Sn3YLa12 (space group P4/mmm), (001) face, outermost layer 2 La, subsurface LaSn, 2 La and LaSn and, on the other side, outermost layer LaY, subsurface 2 La by r2SCAN -> mean surface energy 0.78 J/m², mean tensile surface stress averaged over directions 0.6 N/m
wurtz-stannite SnCdLi2S4, F_S defect, 2a site (0, 0.34, 0.11), most favorable growth conditions for the defect by r²SCAN with HSE06 band edges (remark: further charges may be stable) -> formation energy with Fermi level at valence band top (charge +1) -0.19 eV, formation energy with Fermi level at valence band top (charge 0) 1.83 eV, formation energy with Fermi level at valence band top (charge -1) 3.74 eV
Al2Au2Sr (space group P4/nmm), (112) face, outermost layer AuAl, subsurface Sr2Au2Al2 by r2SCAN -> work function 3.60 eV
C15 Al2Sc, (100) face, outermost layer Sc, subsurface 2 Al and, on the other side, outermost layer 2 Al, subsurface Sc by r2SCAN -> mean surface energy 1.64 J/m², mean tensile surface stress averaged over directions 1.7 N/m
CoTaGe (space group Pnma), (100) face, outermost layer Ta, subsurface Co by r2SCAN -> outer atoms move out from slab middle (Ta) -0.49 Å
Pd3P2S8 (space group P-3m1), N_S defect, 6i site, fractional coordinates 0.18, 0.82, 0.19, growth regime where this defect forms most readily by r²SCAN+rVV10 with HSE06 band edges -> formation energy with Fermi level at valence band top (charge +1) 2.75 eV, formation energy with Fermi level at valence band top (charge 0) 3.04 eV, formation energy with Fermi level at valence band top (charge -1) 4.20 eV
Na3NdSc2Te6 (space group C2/m), Nd on Na's site, site 2a at 0 0 0 by HSE06 (remark: further charges may be stable; 4f levels left out) -> transition level above valence band (+2/+1) 1.40 eV, transition level below conduction band (+2/+1) 0.12 eV, transition level above valence band (+1/0) 1.49 eV, transition level below conduction band (+1/0) 0.03 eV
tetragonal YOF, (101) face, outermost layer OF, subsurface Y by r2SCAN -> calculated gap at face 5.11 eV
AgMoO6P (space group P21/c), Cr_Mo defect, reduced coordinates (0.14, 0.1, 0.89), position 4e by r²SCAN with HSE06 band edges (remark: further charges may be stable) -> transition level above valence band (0/-1) 1.67 eV, transition level below conduction band (0/-1) 1.69 eV, transition level above valence band (-1/-2) 3.09 eV, transition level below conduction band (-1/-2) 0.27 eV
Ba2InO3F (space group P4/nmm), (102) surface, ending in O over In (out of InO), half a plane of Ba, O, O (out of InO) and F by r2SCAN -> empty surface states below conduction bottom 1.59 eV, tensile surface stress averaged over directions 0.8 N/m
MoCl3 (space group P-31c) by HSE06 -> calculated layer band gap 3.73 eV
rock-salt TiC (space group Fm-3m), dilute As solute by r2SCAN (remark: it replaces C) -> heat of solution at saturation 2.55 eV, change of volume 13.1 Å³ per solute atom, strongest binding with a neighbouring vacancy 0.11 eV